Simulation summary

compound; space group; system; theory; remark; result
gaseous Hf(MeCp)2⁻; -; quartet, anion of: bis(methylcyclopentadienyl)hafnium; ωB97X-D3(BJ); more diffuse functions might bind the anion more; "Hirshfeld charge on the Hf atom 0.03 e; Hirshfeld charge on each methylcyclopentadienyl ligand -0.52 e; Hirshfeld spin population on the Hf atom 1.92; Hirshfeld spin population on each methylcyclopentadienyl ligand 0.54"
2H-WS2; P63/mmc; Sc on W's site; HSE; not checked against measurements; "highest stable charge 0.00 e; lowest stable charge -2 e"
tetragonal SrTiO3; I4/mcm; Mg on Ti's site, charge -1, spin 1/2, about C1 symmetry, nucleus: O with 2 Ti at 1.90 to 2.06 Å and 4 Sr at 2.75 to 2.79 Å, 5.18 Å from the atom with the most spin; r2SCAN on HSE06 geometries; "this charge is never the stable one; some of the distortion may be the host's own; in a test radical the isotropic part was over 25% off the all-electron value"; "isotropic ¹⁷O hyperfine coupling a -8.78 MHz; axial ¹⁷O hyperfine coupling b (A∥ = a + 2b) -8.81 MHz"
C at the Σ9 (221)[1-10] symmetric tilt grain boundary in fcc Ir; -; one solute atom per 0.89 nm²; GGA-PBEsol; only its sign in r2SCAN was checked against measurements; Rice-Wang change in the work of separation per solute atom (negative if embrittling) (solute at its most stable site on either fracture surface) -0.54 eV
O-site-doped InGaZnO4 (R3m, H/(H + O) = 1.56 at.%, N_H = 7.7×10²⁰ cm⁻³); -; crystal with Ga and Zn in separate layers, periodic array of neutral dopants, site beside 1 Ga and 3 Zn, at the undoped r2SCAN lattice; r²SCAN; not checked against measurements; "mean linear lattice strain if the cell were freed 0.090 %; lattice strain along c if the cell were freed 0.374 %; lattice strain perpendicular to c if the cell were freed -0.051 %; linear lattice strain per dopant density 1.18 Å³; computed change in the band gap from the dopants' lattice strain alone -0.018 eV"
rutile tin dioxide; -; F(O)–v(Sn) complex, charge -2, spin 1/2, about C1 symmetry, nucleus: Sn with 6 O at 2.06 to 2.08 Å, 3.57 Å from the atom with the most spin; DD-PBE0 on HSE06 geometries; -; net spin on the atom (in its Voronoi cell) -0.001 electrons
pristine Rh(111); -; "N atom (in C8H24N4Ta; bonded to 2 C and Ta; N-C 1.44 Å, N-Ta 2.06 Å) of reacted Ta(NMe2)5 (split into C8H24N4Ta (on Rh) and C2H6N (on Rh)), coverage 1.01 per nm²"; r2SCAN on r2SCAN+rVV10 geometries; "other products may be lower; the hole is probably overscreened in this small cell; a charge-transfer final state, so the main line may lie higher"; "Bader charge of N (with the core hole, counting its charge) -1.19 e; adsorbate's gain of Bader electrons with the core hole (which overstates the charge transfer) 0.83"
gas-phase dissociative electron attachment e⁻ + WEtF5 → WEtF4⁻ + F; -; -; ωB97M-V//ωB97X-D3(BJ); not checked against measurements; thermochemical threshold energy at 0 K 2.23 eV